When GaN(0001) with three F for every four top Ga atoms and adsorbed HBr (coverage 0.95 per nm², reacted: split into Br (on Ga) and H (on F), 1 Br-H bond opened) is calculated with ωB97M-V//r2SCAN+rVV10 (remark: not checked against measurements; the slab has an unscreened polarization field), the adsorption energy of the reacted state relative to the gas-phase molecule (negative if exothermic) is -1.77 eV. When the reaction Me-amd* → CH3NC(CH3)NCH2* + H* on Ni/Si-terminated NiSi(010) (axes b < a < c) (Me-amd: N,N'-dimethylacetamidinate) is calculated with harmonic transition-state theory on RPBE//rev-vdW-DF2 (remark: the barrier may be too low, as DFT didn't follow the whole path), the log10 of the forward rate constant in s⁻¹ at 200 °C is -1.4, the log10 of the forward rate constant in s⁻¹ at 300 °C is 1.1, the log10 of the forward rate constant in s⁻¹ at 400 °C is 2.8 and the base-10 logarithm of the per-site reverse rate constant in s⁻¹ at 300 °C and unit coverages is -1.2. We ran LC-ωPBE-D3(BJ)/SMD//B3LYP-D4 on the cleavage of the Si–O bond by H$_3$PO$_4$ in water for the Si(OSiH$_3$)F$_2$-OSiH$_3$ cluster model of SiO$_2$ (+1 explicit H2O, [etchant] = 1 M, associative route) (remark: this method missed its lab check; the change with temperature is unreliable) and found that its log10 of the per-bond transition state theory rate in s⁻¹ at 80 °C in 1 M etchant is 3.9 and its log10 of the per-bond transition state theory rate in s⁻¹ at 160 °C in 1 M etchant is 3.7. We ran G0W0@ωB97X-D3(BJ)//ωB97X-D3(BJ) on gaseous SiCl2(OiPr) (name: dichloro(isopropoxo)silicon) (remark: not checked against measurements) and found that its binding energy of occupied level 19, counted from the highest, with levels of like energy grouped is 20.2 eV, its binding energy of occupied level 20, counted from the highest, with levels of like energy grouped is 20.3 eV, its binding energy of occupied level 21, counted from the highest, with levels of like energy grouped is 23.0 eV, its binding energy of occupied level 22, counted from the highest, with levels of like energy grouped is 25.2 eV, its binding energy of occupied level 23, counted from the highest, with levels of like energy grouped is 25.2 eV and its binding energy of occupied level 24, counted from the highest, with levels of like energy grouped is 25.8 eV. We ran HSE06 on F on O's site next to Sc on Hf's site in HfZrO4 (Pc) (polar orthorhombic phase, Hf and Zr in alternate (001) planes, charge -1, spin 1/2, on the O site with 2 Hf and 1 Zr at a mean 2.11 Å, about C1 symmetry, nucleus: O with 2 Hf at 2.13 to 2.27 Å and 2 Zr at 2.14 to 2.17 Å, 2.17 Å from the atom with the most spin) and found that its isotropic hyperfine parameter a for ¹⁷O is -6.23 MHz, its A$_{dip}$(¹⁷O) (A∥ = A$_{iso}$ + 2A_dip) is -5.39 MHz, its ¹⁷O NQCC is 1.20 MHz, its asymmetry of the EFG tensor is 0.85, its spin density integrated over the atom's Voronoi cell is 0.068 electrons and its s-orbital spin population in the atom's PAW sphere is 0.001 electrons. When solid Tl(diglyme)(hfac) (molecular crystal, space group Pnma, Z = 4) is calculated with rev-vdW-DF2, the calculated density is 2.298 g/cc, the length of the shortest crystallographic axis is 8.283 Å, the intermediate lattice parameter is 10.535 Å, the longest lattice parameter is 18.072 Å and the wavenumber of the softest optical mode at Γ is 13 cm-1. When [Mn(C$_6$H$_4$O$_2$)(H$_2$O)$_4$] = [Mn(C$_6$H$_4$O$_2$)(OH)(H$_2$O)$_3$]⁻ + H⁺ in aqueous solution (ligand, in any protonation state: catecholate) is calculated with ωB97M-V/SMD//B3LYP-D4 with 12 explicit outer waters (remark: this method missed its lab check; the method's mean absolute error on like measurements is 1.6 log units), the acid ionization constant (pK_a) at 25 °C is 10.6 and the standard reaction free energy ΔG° at 25 °C is 60.4 kJ mol⁻¹. When the Au$_\text{Si}$ defect in zincblende Ge$_{0.5}$Si$_{0.5}$ (ordered model, q = +1, n$_{def}$ = 1×10²⁰ cm⁻³, without phonon-carrier scattering) is calculated with HSE06 (partly with r2SCAN force constants) + T-matrix and Boltzmann transport (remark: the same calculation in r2SCAN missed its lab check on dopants that give free carriers; rough, as its electronic state depends on the k-points; the real, disordered material conducts heat much less well; rough, as an atom is too loosely held to be harmonic; the force constants are rough), the relative lowering of the 300 K lattice thermal conductivity is 87 % and the extra thermal resistivity at room temperature is 51 m K/kW. When a surface Hf atom (bonded to 4 O, and to 2 O of the adsorbate; 0.9 Å below the adsorbate-free surface's top heavy atom) beside intact adsorbed RuO4 on clean (001) face of HfO$_2$ in the monoclinic phase (0.95 nm⁻² coverage) is calculated with HSE06 ΔSCF on r2SCAN+rVV10 geometries (remark: its lab check passed, but had no case like this; the surface is metastable, as it has a lower form; a bond of the surface opens; less sure for a transition metal in a compound), the ΔE$_B$(Hf 4f7/2) relative to the substrate line is -0.05 eV. When a single Nb adatom on 1L h-BN is calculated with r2SCAN+rVV10 in VASP (remark: this method missed its lab check on barriers; the search for paths was incomplete), the adatom migration barrier for hopping in the most favourable direction is 0.938 eV. We ran r2SCAN+rVV10//rev-vdW-DF2 on the elementary step Co(CH$_3$CH(CH$_3$)NC(CH$_2$)NCH(CH$_3$)CH$_3$)(ads) → Co(ads) + CH$_3$CH(CH$_3$)NC(CH$_2$)NCH(CH$_3$)CH$_3$(ads) on the mixed Co/Si-terminated CoSi$_2$(110) surface (remark: the same calculation in rev-vdW-DF2 missed its lab check; the saddle has no imaginary mode on a rigid slab; the barrier may be too low, as DFT didn't follow the whole path) and found that its energy barrier for the surface reaction from the adsorbed initial state is 1.06 eV. We ran r2SCAN+rVV10 on a bilayer of GaSe-type Ga2SSe (S-Ga-Ga-Se from the bottom) on SnS2 in AbC AbbA stacking (sites lettered from the bottom, anions in capitals, strained to a common lattice) (remark: not checked against measurements) and found that its VBM relative to the vacuum level above (at 0.21 of the way from Γ to K) is -6.079 eV, its VBM weight on layer 1 from the bottom is 8 %, its VBM weight on layer 2 from the bottom is 92 %, its E$_{CBM}$(M) − E$_{vac}$ (top side) is -4.935 eV, its projected weight of the lowest-energy conduction band state on layer 1 from the bottom is 98 % and its projected weight of the lowest-energy conduction band state on layer 2 from the bottom is 2 %. When the Ba$_\text{Li}$ defect in LiNbO3-type lithium tantalate (using elemental reference phases for the atomic chemical potentials) is calculated with HSE06 (remark: a lower state may be missing; not checked against measurements), the defect formation enthalpy with the Fermi energy at midgap is 0.17 eV, the q minimizing the formation energy E$_f$(q) at E$_F$ = E$_g$/2 above the VBM is 1 e and the E$_f$(q = +1, E$_F$ = E$_{VBM}$) is -2.54 eV. When Br/InP(110) with 10.9 Br atoms nm⁻² adsorbed on the originally clean surface (1.47 nm² surface cell) is calculated with r2SCAN+rVV10 (remark: a rebuilt layer, which a real surface needn't reach; from a provisional projection), the back-bond strength as mean ICOHP before modification, In–P bonds that stay intact at surface In bonding to 1 added Br is -4.33 eV and the bond-averaged ICOHP for intact back bonds from surface In with 1 added Br to neighboring P, after modification is -4.20 eV. When the P$_\text{Si}$–F$_\text{O}$ complex in zirconium silicate (No. 141) (charge 0, atom: P with 3 O at 1.57 to 1.59 Å and 1 Si at 2.34 Å, part of the defect) is calculated with r²SCAN, the P Bader charge q (ground state) is 2.30 e. We ran RPBE on r2SCAN+rVV10 geometries on single Sc atom on S-deficient freestanding monolayer 1T-TiS$_2$, one S atom removed from the top surface (remark: the same calculation in r2SCAN+rVV10 missed its lab check) and found that its energy of the transition state for crossing the sheet, with the free atom as zero is -3.68 eV and its energy of the penetration transition state referenced to the adatom on the pristine sheet is 1.86 eV. When the V$_\text{Al}$–Si$_\text{Al}$ complex in aluminum nitride (charge -1, spin 1/2, about C1 symmetry, nucleus: N with 4 Al at 1.88 to 1.90 Å, 2.9 Å from the atom with the most spin) is calculated with DD-PBE0 on HSE06 geometries, the isotropic ¹⁴N hfcc is 3.94 MHz, the ¹⁴N anisotropic hyperfine constant b (A∥ = a + 2b) is 1.88 MHz, the ¹⁴N nuclear quadrupole coupling constant is -0.07 MHz and the spin density integrated over the atom's Voronoi cell is 0.032 electrons. We ran r2SCAN on r2SCAN+rVV10 geometries on a C atom (bonded to 3 H and C) of intact adsorbed Si(nPr)(OMe)3 on monoclinic ZrO$_2$(-111) hydroxylated to 4.5 bridged OH groups/nm² (0.75 nm⁻² coverage) (remark: a bond of the surface opens) and found that its ground-state q$_{Bader}$(C) is 0.02 e, its C Bader charge (core-hole state, incl. hole charge) is -1.09 e and its change in adsorbate Bader electron population from the ground state to the core-hole state (overestimates electron transfer) is 0.10. When the gas-phase dissociative electron attachment e⁻ + YCl2(NHtBu) → YCl2⁻ + NHtBu is calculated with PBE0-D3(BJ)//ωB97X-D3(BJ) (remark: not checked against measurements), the thermodynamic threshold (T = 0 K) is 2.63 eV. When a short-circuited TiN(111)/AlN(0001)/TiN(111) capacitor with a wurtzite film and Ti-terminated electrodes (8 cation planes thick, rock-salt TiN strained to fit the film, abrupt single-domain model, with 1/3 N removed for each outermost cation at its top interface, polarized toward the top interface, at the interface that the polarization points toward) is calculated with r2SCAN+rVV10 (remark: not checked against measurements; the film reconstructed here), the N$_{contacts}$/A for Al(film)–Ti(electrode) is 36.0 per nm², the shortest Al(film)–Ti(electrode) distance is 2.82 Å and the mean contact distance between the film's aluminum and the electrode's titanium atoms is 2.85 Å. We ran PBE0-D3(BJ)/SMD//B3LYP-D4 on oxidation of the Ge-H bond of GeH$_2$(SiH$_3$)-H (SiGe cluster model) by H$_2$O$_2$(aq) with F⁻(aq) (3 extra explicit H2O, preassociated etchant at 1 mol/L, concerted oxidation) (remark: this method missed its lab check; the change with temperature is unreliable; B3LYP-D4 and ωB97M-V disagree, so the saddle may be misplaced; ωB97M-V's barriers for Ge and SiGe are far above those from measured etch rates) and found that its log₁₀(k$_{TST}$/s⁻¹) per bond (80 °C, [preassociated etchant] = 1 M) is -7.8. We ran LAK on r2SCAN geometries on a Ga atom (bonded to 5 O at 1.86 to 2.10 Å) in a-GaZnO (Ga:Zn = 2:1) (sample 3, generated by quenching, no defect introduced) (remark: such values missed their lab check; a learned potential made the glass) and found that its gallium-71 quadrupolar coupling C_Q is 17.8 MHz. When an O atom (bonded to 1 In and 2 Ga; 3.58 Å from the defect) at interstitial H (charge +1; as a hydroxyl; nearest metals Ga at 2.4 Å, Ga at 2.5 Å, In at 2.6 Å, Ga at 2.9 Å and In at 3.3 Å) in a-InGaO (In:Ga = 1:2) is calculated with r²SCAN (remark: not checked against measurements; a learned potential made the glass; includes a lasting rearrangement of the glass; without the cell's charged background, about 0.2 eV higher per unit of positive charge; with the core hole its sign may differ), the O 1s binding energy shift in the initial-state approximation, relative to the O mean in the pristine film is 0.50 eV and the O 1s binding energy shift without final-state effects, relative to the same atom in the absence of the defect is 0.22 eV. When Fe migration by the vacancy mechanism in IrO2 (P42/mnm) (on Ir's site, paired with a vacancy of Ir) is calculated with PBEsol on r2SCAN geometries (remark: the same calculation in r2SCAN missed its lab check; a saddle isn't fully relaxed; a lower path may be missing), the diffusion activation energy at constant vacancy concentration is 3.97 eV.